Computed values

According to MACE-MPA-0 (machine-learned potential), Ni3PdSi4 [Amm2] has a bulk modulus of 166 GPa.
At the PET-OMat-S (machine-learned potential) level, Sn6CuAu2Pt3 [P-3m1] shows a bulk modulus of 91 GPa.
At the PBE+D3(BJ) level, ReSSe [P6_3mc] shows a bulk modulus of 57 GPa.
At the EAM (force field) level, CuNi2Co [C2/m] shows a bulk modulus of 167 GPa.